First-principles data

- the aqueous equilibrium [SeO2(OH)]⁻ ⇌ [SeO3]²⁻ + H⁺: DLPNO-CCSD(T)/CBS//B3LYP-D4 plus ωB97M-V/SMD solvation with no outer waters and a literature proton hydration energy (remark: the same calculation in ωB97M-V/SMD missed its lab check; the method's mean absolute error on like measurements is 4.4 log units) pKa at 25 °C 16.8
- a C dangling bond (backed by three Si) near the interface of SiO2 on the polar faces of 4H-SiC, 0.8 Å into the 4H-SiC from interface 2, the C face, (000-1), of 4H-SiC against SiO2, total charge 0, reaction: C• + NH3 → C-NH2 + H: r2SCAN (remark: one path at one site in one model; only H's modes are counted; not checked against measurements) zero-point correction to the forward barrier (with hydrogen) -0.273 eV, zero-point correction to the forward barrier (with deuterium) -0.193 eV, zero-point correction to the reverse barrier (with hydrogen) 0.034 eV, zero-point correction to the reverse barrier (with deuterium) 0.024 eV, zero-point correction to the reaction energy (with hydrogen) -0.308 eV, zero-point correction to the reaction energy (with deuterium) -0.218 eV
- LuPdIn [P-62m]: r2SCAN (remark: not checked against measurements; the phonons aren't converged) product ρλ of resistivity and mean free path (constant mean free path, along a) 22.7 ×10⁻¹⁶ Ω m², product ρλ of resistivity and mean free path (constant mean free path, along c) 9.12 ×10⁻¹⁶ Ω m², product ρλ of resistivity and mean free path (constant mean free path, averaged over directions) 15.2 ×10⁻¹⁶ Ω m²
- decomposition of adsorbed cyclo[CH(SiCl$_{2}$)CHCHCHCH] to adsorbed cyclo[CH(SiCl)CHCHCHCH] and adsorbed Cl on Si-terminated tetragonal MoSi$_{2}$(112): harmonic transition-state theory on r2SCAN+rVV10//rev-vdW-DF2 (remark: the same calculation in rev-vdW-DF2 missed its lab check on barriers; the surface itself rearranges) log10 of the forward rate constant in s⁻¹ (200 °C) 3.0, log10 of the forward rate constant in s⁻¹ (300 °C) 4.7, log10 of the forward rate constant in s⁻¹ (400 °C) 5.9, log10 of the backward rate constant in s⁻¹ (300 °C, per site at unit coverages) 3.9
- CH$_{2}$NH$_{2}$* dissociation into CH$_{2}$* + NH$_{2}$* on the nitrogen-terminated (10$\bar{1}$1) surface of ε-TaN: r2SCAN+rVV10//rev-vdW-DF2 (remark: the same calculation in rev-vdW-DF2 missed its lab check) activation barrier from the adsorbed reactant 1.07 eV
- reaction Si$_{2}$H$_{3}$(g) → SiH$_{2}$Si(g) + H(g), parent molecule: disilenyl radical: CCSD(T)//ωB97X-D3(BJ) (remark: not checked against measurements) bond dissociation energy at 0 K 2.65 eV
- Sn-doped tetragonal ZrO$_{2}$ (P42/nmc) with 25% of the cation sites substituted, zero stress, one Zr$_{24}$Sn$_{8}$O$_{64}$ special quasirandom structure (SQS): r2SCAN+rVV10 (remark: the tetragonal cell is distorted, and is tetragonal only on average) mean Bader charge of Sn 2.59 e, mean Bader charge of Zr 2.70 e, mean Bader charge of O -1.33 e
- gaseous BCl2, name: boron dichloride: CCSD(T)//ωB97X-D3(BJ) (remark: not checked against measurements) vertical ionization energy 8.77 eV, vertical electron affinity 0.75 eV, adiabatic electron affinity 1.43 eV, anion vertical detachment energy 2.21 eV
- bixbyite In$_{2}$O$_{3}$, F–F complex (F$_\text{O}$–F$_\text{i}$), charge +1, spin 1/2, about C1 symmetry, nucleus: In with 5 O at 2.10 to 2.23 Å and 1 F at 2.16 Å, 2.23 Å from the atom with the most spin: PBEsol on HSE06 geometries (remark: the isotropic part lacks core polarization) isotropic ¹¹⁵In hyperfine coupling a -107 MHz, axial ¹¹⁵In hyperfine coupling b (A∥ = a + 2b) 4.27 MHz
- anatase TiO2 [I41/amd], Fe on Ti's site, in its lowest form at each charge: r2SCAN (remark: not checked against measurements) relaxation volume (charge 0) -1.6 Å³
- monoclinic P21/c HfO$_{2}$ co-doped with Al (6.25%) and Ta (6.25%) on the cation sublattice, epitaxially strained to the (001) plane of the polar phase at 0% biaxial strain, in its own lowest-energy orientation, single Hf$_{28}$Al$_{2}$Ta$_{2}$O$_{64}$ SQS: HSE06 on r2SCAN+rVV10 geometries (remark: not checked against measurements) computed band gap (counting any defect levels) 5.32 eV
- wurtzite GaN [P63mc], Ca on Ga's site, charge -1, atom: N with 3 Ga at 1.88 to 1.89 Å and 1 Ca at 2.22 Å, 2.2 Å from the defect: HSE06 ΔSCF on r2SCAN geometries (remark: such values missed their lab check) core-level N 1s binding-energy shift (relative to the perfect crystal) -1.32 eV
- seventh intermediate in the aqueous cleavage of the Si-N bond of SiF3-NHSiH3 (a cluster model of silicon nitride) by water (helped by H2PO4⁻), 3 further explicit waters, etchant at 1 mol/L, associative path; at this point: adduct: B3LYP-D4/C-PCM Si-N distance (bond to the leaving group) 1.999 Å
- gas-phase reaction Al(acac)Cl2 → AlCl2 + acac, acac: acetylacetonate: ωB97M(2)//PBE0-D3(BJ) (remark: not checked against measurements) reaction enthalpy at 298 K 586.0 kJ/mol
- loss of one Cl atom from adsorbed SiBrCl$_{3}$ to the surface, forming SiBrCl$_{2}$* and Cl*, on Si-terminated TiSi$_{2}$ (C54) (111): harmonic transition-state theory on rev-vdW-DF2 (remark: this method missed its lab check on barriers) log10 of the forward rate constant in s⁻¹ (200 °C) 6.5, log10 of the forward rate constant in s⁻¹ (300 °C) 7.6, log10 of the forward rate constant in s⁻¹ (400 °C) 8.3, log10 of the backward rate constant in s⁻¹ (300 °C, per site at unit coverages) 0.3, log10 of the reaction probability per collision from the gas (300 °C) -5.7
- InGaZnO$_{4}$ in the amorphous state, In atom (bonded to 6 O; 3.98 Å from the defect) at an O vacancy holding one H (charge -1; as H on metal; the missing O was bonded to 3 In and 1 Ga; nearest metals Ga at 1.5 Å, Zn at 1.9 Å, Ga at 2.2 Å, Zn at 3.2 Å and Ga at 3.3 Å): r2SCAN (remark: such values missed their lab check, which had only other elements; a learned potential made the glass; metals trap two of the electrons, and in HSE06 such forms are almost never as stable as charge +1; the sign means little, as η is near 1) quadrupole coupling C_Q of ¹¹⁵In 144 MHz, field-gradient asymmetry η 0.94
- bare RuAl(110) surface, intact adsorbed CF3, θ = 1.00 nm⁻²: r2SCAN on r2SCAN+rVV10 geometries (remark: at best metastable, as a reacted form is lower) work function with the adsorbate 5.24 eV
- 4H-SiC [P63mc], W on Si's site, on the quasi-cubic site of Si, net spin 1 μB at charge +1 and 2 μB at charge 0: r2SCAN (remark: such barriers missed their lab check, and real ones can be far lower) classical capture barrier from the configuration-coordinate curves (electron capture at charge +1) 0.96 eV, Marcus capture barrier (electron capture at charge +1) 0.77 eV, Marcus capture barrier (hole capture at charge 0) 0.87 eV
- 2H-MoS2 [P63/mmc], P on Mo's site: HSE06 (remark: a less sure level; this method missed its lab check) transition level above valence band (0/-1) 0.30 eV, transition level below conduction band (0/-1) 1.15 eV
- antipolar orthorhombic (Pbca) Hf0.5Zr0.5O2 with Ce on 18.8% of the cation sites, stress-free, one quasi-random Hf13Zr13Ce6O64 cell: PBEsol (remark: not checked against measurements) energy relative to the polar Pca21 phase -1.3 meV per formula unit
- a (001) superlattice of anatase TiO2 and HfO2, 2 and 2 cation planes in turn, stress-free, space group P21/m: HSE06 on r2SCAN+rVV10 geometries (remark: not checked against measurements) computed band gap 4.08 eV
- Cu$_{3}$Al [Pmmn, #59], axes labelled so that a is shorter than b: r2SCAN (remark: not checked against measurements) bulk ballistic conductance per area at 300 K (along [010]) 0.942 ×10¹⁵ S/m²
- gaseous SiF3Cl, name: chlorotrifluorosilane: CCSD(T)//ωB97X-D3(BJ) (remark: not checked against measurements) anion vertical detachment energy 2.60 eV
- Si(100)-(2×1) with coadsorbed NH$_{2}$ and H (one pair per dimer, all NH$_{2}$ along one edge of the dimer row), band of the scissor of NH2 bonded to Si (2 modes per cell) at the reacting site after the step N-H* + SiMe3(NMe2) → N-SiMe3* + HNMe2, lateral cell size 1.2 nm²: r2SCAN+rVV10 (remark: the product may have lower forms) harmonic wavenumber of the band's lowest mode 1565 cm-1, harmonic wavenumber of the band's highest mode 1571 cm-1